cubic NiCoMnGe in F-43m by r2SCAN + SOC -> manganese orbital moment m_orb for S ∥ a 0.010 Bohr magnetons, cobalt orbital moment m_orb for S ∥ a 0.042 Bohr magnetons, nickel orbital moment m_orb for S ∥ a 0.030 Bohr magnetons
orthorhombic NbCuCs2Te4 in Fddd by r2SCAN+rVV10 -> average volume per atom 38.7 Å3/atom
Sr2InSn5 in Immm by DFT (r2SCAN) -> interband contribution to ε2 at 3 eV 6.9, interband contribution to ε2 at 5 eV 5.2
monoclinic Pu2AgK2S6 in C2/m by r2SCAN+rVV10 shifted to the HSE06 gap -> long-wavelength limit of the optical refractive index n∞ 3.24, ε_inf 10.5, refractive index at 589 nm 2.13, long-wavelength Δn 1.830, optical anisotropy Δn (589 nm) 0.424, direct-transition absorption onset at α = 1 × 10⁴ cm⁻¹ 0.80 eV